First-principles data

HSE06+D3(BJ) gives near-interface V_S, amorphous SiO2 on 1L MoS2 (interface 2, 1.5 Å into the single-layer MoS2, bonded to 3 Mo) (remark: one site in one model; one charge is only metastable; a nearby site is lower; the defect moves or rebonds away from this site; not converged with the cell's size; a broken-symmetry spin state; this method missed its lab check) a vertical level above valence band of monolayer MoS2 (charge -1 to -2) of 2.31 eV, a reorganization energy in the final charge state, q = -1 → -2 of 0.04 eV, a vertical level above valence band of monolayer MoS2 (charge -2 to -1) of 1.98 eV, a reorganization energy in the final charge state, q = -2 → -1 of 0.30 eV and a total mass-weighted displacement, -1/-2 of 48.1 amu^½ Å.
TASK on r2SCAN geometries predicts that diamond (Fd-3m) with N on 0.781% of the C sites (1.4×10²¹ cm⁻³) (periodic array of neutral dopants, at the undoped r2SCAN lattice, site symmetry 3m, no spin-orbit coupling) (remark: not checked against measurements) has a doping-induced valence-band-edge shift ΔEv for the lowest split component (minority spin) of -0.046 eV, a minority-spin spectral weight of the lowest level of the split valence band edge of 66 %, a doping-induced valence-band-edge shift ΔEv for the second-lowest split component (minority spin) of 0.092 eV and a minority-spin spectral weight of the second-lowest level of the split valence band edge of 31 %.
optB88-vdW//r2SCAN+rVV10 predicts that the reaction MoCl5 → MoCl4* + Cl* at a full inhibitor layer of aniline (bound by aniline → C6H6N* + H*; 2.7 per nm²) on bare NiSi(010), in the setting Pnma, whose b is the shortest axis (1.13 nm² cell) (remark: not checked against measurements; an unconfirmed saddle; the slab has a lower form) has a TS energy relative to separated reactants of -1.99 eV and an activation energy from the adsorbed state of 0.32 eV.
PBEsol on rescaled r2SCAN geometries predicts that a free-standing (110) slab, 2.95 nm thick, of cubic intermetallic RuAl (Pm-3m) (14 atomic planes, ordered array of 7.9 N adatoms per nm² on the upper surface) (remark: this method missed its lab check on elements' work functions) has a work function Φ averaged over both faces of 5.26 eV.
r2SCAN-D4//ωB97X-D3(BJ) predicts that the gas-phase dissociative electron attachment e⁻ + Ta(tBu)F4 → TaF4 + tBu⁻ (remark: not checked against measurements) has a 0 K thermochemical threshold energy of 2.70 eV.
HISS gives a Si dangling bond (backed by two Ge and one Si) near the interface of HfO2/SiO2 on Si0.75Ge0.25(001) strained to Si (0.6 Å into the Si0.75Ge0.25 from interface 4, the lower (001) face of Si0.75Ge0.25 against SiO2, total charge 0, reaction: Si-H → H in one of that atom's back bonds) (remark: one path at one site in one model; the same calculation in HSE06 missed its lab check) a forward barrier height of 1.73 eV, an activation energy of the reverse reaction of 0.27 eV and an energy change of the reaction (products minus reactants) of 1.46 eV.
RPBE//rev-vdW-DF2 gives Mo(CH2CHCH2) adsorbed on Mo(321) (remark: the same calculation in rev-vdW-DF2 missed its lab check) a formation energy (reference species: Mo(s), CH4(g), H2(g)) of 2.64 eV.
rev-vdW-DF2//r2SCAN+rVV10 predicts that the reaction Ge2H6(g) → GeH3* + GeH3* (dissociative adsorption; the two halves go to facing atoms of two dimer rows) at whichever two nearby dimer atoms give the lowest path (bare Si and bare Si) on clean Si-terminated Ge(001)-(2×1) (2.56 nm² slab cell) (remark: r2SCAN+rVV10 missed its lab check on barriers; a state with two lone dangling bonds may have a lower, spin-polarized form) has an activation barrier relative to the adsorbed state of 0.56 eV, a transition state energy with respect to the isolated reactants of -0.05 eV, a reverse reaction barrier of 1.77 eV and a max(Ej − Ei) over all states i and later states j of the reaction path of 0.56 eV.
optB88-vdW//rev-vdW-DF2 predicts that Rh(acac)(cod) adsorbed on Rh(111) precovered with 5.7 NH per nm² (1.57 nm² cell, acac: acetylacetonate, cod: 1,5-cyclooctadiene) (remark: the same calculation in rev-vdW-DF2 missed its lab check on clean surfaces) has an adsorbate binding energy (negative = attractive) of -1.59 eV.
ωB97X-D3(BJ) predicts that gaseous CuCp(C2H4)⁻ (doublet, rearranged, anion of: (cyclopentadienyl)(ethylene)copper) (remark: the ion is at best metastable) has a minimum Cu-C distance of 2.004 angstrom.
HSE06 (partly with r2SCAN force constants) + T-matrix and Boltzmann transport gives interstitial molybdenum in diamond (C) (neutral defects at 1e20 cm⁻³) (remark: the same calculation in r2SCAN missed its lab check; from a small supercell, whose images affect the defect strongly) a relative decrease in lattice thermal conductivity κL at 300 K of 83 % and an excess thermal resistivity at 300 K of 1.9 m K/kW.
PBEsol on rescaled r2SCAN geometries (VASP) predicts that aluminum replacing indium at the intrinsic stacking fault on the (111) plane in cubic InAs (indium arsenide) (F-43m) (net charge 0 e) (remark: not checked against measurements) has an E_seg at the site nearest the fault plane, negative for binding of 0.005 eV and an E_seg at the most stable site near the fault, negative for binding of -0.007 eV.